Computed values

| crystal | system | theory | remark | result |
|---|---|---|---|---|
| Si(001)-(2×1) surface terminated with hydrogen except at the reaction site | band of the scissor of GeH2 bonded to two Si (one mode per cell) at the reacting site before the step Cl* + H* → HCl(g) (with one atom from each of two neighbouring top atoms that aren't dimerised (GeH-Cl and GeH-H); each site atom also has an outer H), cell area 2.4 nm² | r2SCAN+rVV10 | not checked against measurements; this method's intensities are noisy on Si and Ge, and weak ones by twofold or more | infrared band strength per cell for out-of-plane polarisation 13 km/mol |
| W at the (10-12)[1-210] symmetric tilt grain boundary in hcp Ru | Ru-site substitution, solute areal density 5.84 nm⁻² | DFT-r2SCAN | - | minimum W-Ru distance 2.57 Å; shortest W–W interatomic distance 2.70 Å; Bader charge of the W solute 0.70 e; GB expansion along the plane normal, referenced to the clean GB 0.05 Å |
| the gas-phase reaction HfEt4 → HfEt3 + Et | - | ωB97M(2)//PBE0-D3(BJ) | not checked against measurements | bond strength as the dissociation enthalpy at T = 298 K 319.5 kJ mol⁻¹ |
| 4H-SiC | Ga_Si defect, 4H polytype, charge -1, on the Si site with 4 C at 1.89 to 1.90 Å, atom: Si with 4 C at 1.84 to 1.90 Å, 3.1 Å from the defect | HSE06 ΔSCF on r2SCAN geometries | such values missed their lab check; the frozen core may make Si's shifts 10 to 20% too large | silicon 2p core-electron binding energy minus its value at the same site in the defect-free lattice -0.51 eV; Si 2p XPS chemical shift vs. the mean of all silicon sites in the defect-free crystal -0.49 eV |